Task: estimate the r2SCAN+rVV10 result for the reaction N-H* + Ti(NMe2)4 → N-Ti(NMe2)3* + HNMe2 (Ti(NMe2)4 = tetrakis(dimethylamido)titanium) at a full inhibitor layer of acetic acid (bound by AcOH + NH2* → C2H3O2* + NH3; 4.3 per nm²) on amorphous Si3N4 with 4.3 NH2 and 4.3 NH per nm² (1.16 nm² cell) (remark: not checked against measurements; its edge-sharing tetrahedra may be unusually reactive; one patch of a glass that a learned potential made; the slab has a lower form).
Answer: ΔE‡ relative to the separated reactants 0.58 eV, activation energy from the adsorbed state 1.45 eV, transition-state energy difference between the inhibited and uninhibited surfaces (inhibited − uninhibited, each at its best site) 0.98 eV, energy of the adsorbed products relative to the separated reactants 0.44 eV and reaction energy to the fully separated products, referenced to the separated reactants 0.30 eV